compound	symmetry	case	method	remark	result	experimental value
calcite-type GaBO3	-	Be atom occupying a B lattice site (BeB), 1 in 8	PBEsol	-	substitution energy 2.60 eV	-
MnS2	Pa-3	-	MACE-MPA-0 (machine-learned potential)	-	volume 13.7 Å³ per atom	-
Hf3SnSe8	P-3m1	-	rev-vdW-DF2	-	density of states within about 0.4 eV of the Fermi level 0.189 states/eV per atom	-
MgZn2CdO4	Pm	-	r2SCAN	-	volume 13.5 Å³ per atom	-
Sc6AlGa3N10	Amm2	-	r2SCAN	-	hole mass (harmonic mean over directions) 0.341 m_e; energy of mixing from Sc3Ga2N5 and Sc3Al2N5 in the I4/mmm structure 0.503 meV/atom	-
Ti2NCl	P-6m2	(11-20) surface, 4.5 Å film	PBE	-	ionization potential 4.14 eV	-
orthorhombic OsB2 (100)	-	8.6 Å film	PBEsol	-	density of states within about 0.2 eV of the Fermi level 0.246 states/eV per atom	-
SnSiC2	P63mc	N atom occupying a C lattice site (NC) (next to 3 Si and 1 Sn), 1 in 16	PBE	-	calculated widest gap near the Fermi level 0.300 eV; calculated gap between filled and empty levels 0.000 eV	-
GeSiN2O	P21	(001) surface, 9.6 Å film	LDA	-	electron affinity 4.09 eV	-
MgZnO2 (11-20)	P-6m2	5.3 Å film	LDA	-	electron affinity 3.34 eV	-
Au2Cu	P-3m1	-	EAM (force field)	-	volume 14.9 Å³ per atom	-
Ga2B4N3P3	Cm	-	PBEsol	-	formation energy -0.18 eV per atom	-
SnGeSi6O16	Fmmm	-	AM05	-	hole mass (harmonic mean over directions) 1.311 m_e; energy of mixing from GeSi3O8 and SnSi3O8 in the Pmmm structure -1.565 meV/atom	-
AuGe2 (311)	Fm-3m	5.6 Å film	PBEsol	-	mean distance to the nearest neighbour 2.572 Å; distance between the film's outermost nuclei 4.498 Å; shortest distance between two atoms 2.534 Å	-
AuGaS2	R3m	isolated sheet, 2 layers	PBE+D3(BJ)	-	calculated band gap 0.00 eV	-
Li2SeO4	P21/c	-	r2SCAN	-	mean electron effective mass 0.72 electron masses	-
TaC	-	(110) surface slab, about 8 Å thick, with Nb for the outermost Ta	PBE	-	density of states within about 0.2 eV of the Fermi level 0.362 states/eV per atom	-
Ir3Ni2	C2/m	-	SevenNet-l3i5 (machine-learned potential)	-	formation energy 0.03 eV per atom	-
AgCu3O2 (0001)	R-3m	6.1 Å film	PBE	-	calculated smallest direct gap 1.082 eV	-
FePd3Cu3Al	P-4m2	-	WC	-	density of states within about 0.4 eV of the Fermi level 0.587 states/eV per atom; spin polarisation near the Fermi level -57.49 %; largest spin moment on one atom 3.232 μB	-
hexagonal VB2	-	neutral N interstitial (N_i), 24-atom cell, B-rich	r2SCAN	-	formation energy 5.14 eV	-
Ga4AlP5 (11-20)	R3m	7.7 Å film	r2SCAN	-	surface energy 0.93 J/m²	-
Pd2Se3S	P21	Bi atom occupying a Se lattice site (BiSe) (site 3 of 3), 8.33% Bi	rVV10	-	lattice constant a 6.286 Å; lattice constant b 6.254 Å; lattice constant c 6.367 Å; mean distance from the doped site to its 3 nearest neighbours 2.734 Å; change in volume per atom -4.770 %	-
W2Mo2STe7	Pm	isolated sheet, 1 layer	PET-OMat-S (machine-learned potential)	doubtful: it includes the strain energy of another functional's geometry	formation energy -0.23 eV per atom	-
In6Se3Te2S	Cm	sheet, 2 layers	PBEsol+D3	doubtful: it includes the strain energy of another functional's geometry	cleavage energy 0.33 J/m²	-
Ni2GeSi (100)	Pmn21	6.8 Å film	PBE	-	surface energy 1.57 J/m²	-
PtNiAl3	P3m1	Ga atom occupying a Ni lattice site (GaNi), 1 in 6	SevenNet-0 (machine-learned potential)	-	substitution energy 1.39 eV	-
NiFe	-	(101) film, about 10 Å thick	PBEsol	-	lattice constant a 2.467 Å; lattice constant b 4.310 Å; mean distance to the nearest neighbour 2.445 Å; height between the outermost atoms 8.048 Å	-
LuAuGe (11-20)	P63mc	4.3 Å film	LDA	-	work function 4.50 eV	-
SnSiO4	Pmmm	-	MACE-MPA-0 (machine-learned potential)	-	shear modulus (Hill average) 112.5 GPa; Young's modulus (Hill average) 286.6 GPa; Poisson's ratio (Hill average) 0.274; longitudinal speed of sound in a polycrystal 8.042 km/s; transverse speed of sound in a polycrystal 4.485 km/s; elastic Debye temperature 680.3 K	-
sudburyite (PdSb)	P63/mmc	Pt atom occupying a Pd lattice site (PtPd), 1 in 16	PBEsol	-	substitution energy 0.07 eV	-
wurtzite GaP (10-10)	-	13.4 Å film	PBE	-	ionization potential 5.23 eV	GaP (F-43m): ionisation energy 6.05 eV